Calculated properties

crystal, symmetry, functional, computed lowest direct bandgap [eV]
CuNaCs₂O₂, No. 12, hybrid DFT (HSE06), 2.476